Sc2ZrAl6 (space group P6/mmm) by r²SCAN → ΔHf -0.5 eV/atom
tetragonal Sc2ZrAl5 (space group I4/mmm, #139) by SevenNet-0 (machine-learned potential) → C44 42.69 GPa, Poisson's ratio (Voigt–Reuss–Hill average) 0.358, polycrystalline longitudinal sound velocity 6.059 km s⁻¹, polycrystalline transverse sound velocity 2.849 km s⁻¹, Debye temperature from elastic constants 361.1 K
monoclinic Sn2Zr3Se8 (space group C2/m, #12), Ga dopant on a Sn site, 1 out of 4 by GGA-PBEsol → cell length a 14.11 Å, lattice parameter b 7.577 Å, c-axis length 6.639 Å, avg. dopant–NN distance (6 neighbors) 2.815 Å, relative change in volume per atom -2.440 %
Sn2SiN4 (space group Imma) by r²SCAN → directional harmonic mean hole mass ⟨1/mh*⟩⁻¹ 0.941 m₀, mixing energy relative to Si3N4 and Sn3N4 in the Fd-3m structure 138.7 meV/atom
monoclinic AgBO2 (space group C2/m, #12), neutral vacant O site (site 1 of 2), supercell size: 32 atoms, reference: pure elements by r2SCAN+D4 → formation enthalpy 5.1 eV
inverse perovskite Ca3TlN by GGA-PBEsol → near-Fermi-level density of states (DOS, window half-width ≈ 0.4 eV) 0.687 states/eV per atom
tetragonal PdNiCu4 (space group P4/mmm, #123) by r²SCAN → atomic volume 12 Å³ per atom
monoclinic SbS2 (space group C2/m, #12), 2D sheet, 1L by rVV10 → energy of cleavage 0.5 J/m2
tetragonal Y2AuSi2 (space group P4/mbm, #127) by PET-OMAD-S (machine-learned potential) → C44 91.71 GPa, Poisson's ratio (Voigt–Reuss–Hill average) 0.208, polycrystalline longitudinal sound velocity 4.860 km s⁻¹, polycrystalline transverse sound velocity 2.951 km s⁻¹, Debye temperature from elastic constants 359.8 K
skippenite (Bi2Se2Te) (space group R-3m, #166), Si dopant on a Te site, 1 out of 7 by LDA → substitution energy E_sub 2.5 eV
LaGa3 (space group C2/m) by TM → calculated band gap Eg 0.0 eV
tetragonal LuAg4 (110) surface (space group I4/m, #87), 9.4 Å thick film by r²SCAN → surface formation energy 1.2 J/m2
hexagonal Ti6Al2P (space group P-62m, #189), neutral antisite Al on the Ti sublattice (14-fold site), 54 atoms per supercell by r²SCAN → maximum host-atom displacement Δr_max 0.045 Å
trigonal ZrMoS4 (space group P-3m1, #164), Br dopant on a S site (site 4 of 4), 1 out of 32 by LDA → near-Fermi-level density of states (DOS, window half-width ≈ 0.4 eV) 0.325 states/eV per atom
Cu3Si (space group C2/m), neutral Si vacancy, 32-atom cell, Cu-rich by MACE-MPA-0 (machine-learned potential) → formation enthalpy 0.8 eV
rhombohedral V2CAs2 (space group R-3m, #166), 2D sheet, 1L by HSE06+D3(BJ) (remark: doubtful: it includes the strain energy of another functional's geometry) → ΔHf -0.3 eV/atom